DFT results

When Ti3Al [No. 139] is calculated with PBEsol, the density of electronic states g(E) within roughly 0.2 eV on either side of the Fermi level is 1.039 states/eV per atom and the average electron speed at the Fermi level is 2.131 10⁵ m/s.
When Sr2TiMoO6 [I4/m] (+2% biaxial strain in the (110) plane, other dimensions held) is calculated with PBEsol, the density of electronic states g(E) within roughly 0.2 eV on either side of the Fermi level is 0.338 states/eV per atom, the largest single-site spin moment (m_max) is 0.000 μB, the energy relative to the unstrained structure is 13.36 meV per atom and the mean biaxial stress (tension positive) is 8.342 GPa.
We ran PBEsol on Fe2Co3Pd3 [R-3m] (on the lattice of Fe2Co3Ni3) and found that its density of electronic states g(E) within roughly 0.2 eV on either side of the Fermi level is 0.993 states/eV per atom, its spin polarization near the Fermi level is -55.54 % and its largest single-site spin moment (m_max) is 2.637 μB.
When FeB-type HfSi (+1% biaxial strain in the (001) plane) is calculated with PBE, the density of electronic states g(E) within roughly 0.2 eV on either side of the Fermi level is 0.222 states/eV per atom.
We ran r²SCAN on NbHg [No. 51] (on the lattice of NbRh) and found that its density of electronic states g(E) within roughly 0.2 eV on either side of the Fermi level is 0.679 states/eV per atom and its average electron speed at the Fermi level is 3.871 10⁵ m/s.
When KAgF3 [I4/mcm] is calculated with r²SCAN, the density of electronic states g(E) within roughly 0.2 eV on either side of the Fermi level is 0.248 states/eV per atom.
When TiNiZn2 [No. 225] is calculated with r²SCAN, the density of electronic states g(E) within roughly 0.2 eV on either side of the Fermi level is 0.481 states/eV per atom and the average electron speed at the Fermi level is 2.979 10⁵ m/s.
When Hf3ZrC2N2 [No. 139] is calculated with PBEsol, the density of electronic states g(E) within roughly 0.2 eV on either side of the Fermi level is 0.223 states/eV per atom.
When L10 MnPd [P4/mmm] is calculated with RPBE (remark: not the ground state), the density of electronic states g(E) within roughly 0.2 eV on either side of the Fermi level is 0.395 states/eV per atom, the average electron speed at the Fermi level is 6.108 10⁵ m/s, the spin polarization near the Fermi level is -35.49 % and the largest single-site spin moment (m_max) is 3.992 μB. Experimentally, MnPd (CuAuI type, P4/mmm) has an ordered moment of 4.4 μB (for Mn, 298 K, neutron diffraction).
We ran r²SCAN on In3PSb2 [No. 156] (on the lattice of In3AsSb2) and found that its density of electronic states g(E) within roughly 0.2 eV on either side of the Fermi level is 0.035 states/eV per atom.
When VWS2Se2 [No. 156] is calculated with PBE, the density of electronic states g(E) within roughly 0.2 eV on either side of the Fermi level is 0.232 states/eV per atom, the spin polarization near the Fermi level is -43.09 % and the largest single-site spin moment (m_max) is 1.087 μB.
When B2 MgAg [No. 221] is calculated with PBE, the density of electronic states g(E) within roughly 0.2 eV on either side of the Fermi level is 0.294 states/eV per atom and the average electron speed at the Fermi level is 12.78 10⁵ m/s.